Computed values

MnNi₆Co (Amm2, No. 38)
functional: DFT-PBEsol
average volume per atom: 10.6 A^3/atom

ScTlS₂ (R-3m, No. 166)
functional: PET-OMat-S (machine-learned potential)
average volume per atom: 23.6 A^3/atom

hexagonal La₂O₃
functional: DFT-PBEsol
remark: doubtful
me*: 1.28 m_0

Bi₂S₃, sheet, two layers, parallel, S over Bi
functional: DFT (LDA)
theoretical min. direct gap: 0.678 eV

In2AlGaPAs3 (R3m), 2 + 2 superlattice
functional: PET-MAD-S 1.6 (machine-learned potential)
average volume per atom: 24.9 A^3/atom

FeRuCo₃Ni₃ (P-4m2, No. 115), 1 + 1 superlattice
functional: r2SCAN+rVV10
density of states N(E) averaged over approximately EF ± 0.4 eV: 0.731 states/eV per atom
spin polarization P close to the Fermi level: -43.16 %
maximum site-projected spin moment: 3.019 μ_B

HfSTe, sheet, two layers, turned 180°, S over Te
functional: DFT (LDA)
remark: doubtful
work function: 4.92 eV

Al₂Ga₂N₂PAs (P1, No. 1), 2 + 2 superlattice
functional: DFT-PBEsol
average volume per atom: 15.8 A^3/atom

GeBi₂SeTe₃, sheet
functional: HSE03
theoretical VBM–CBM gap: 0.92 eV

ZrS₂, sheet, two layers, parallel, S over Zr
functional: DFT (LDA)
ionization energy: 6.51 eV

ordered HgTe₀.₂₅S₀.₂₅Se₀.₅ (P3m1, No. 156), 1 + 1 superlattice
functional: DFT-PBEsol
average volume per atom: 29.5 A^3/atom

B2S2Te, sheet, two layers, turned 180°, S over S
functional: PBE+D3(BJ)
work function: 3.68 eV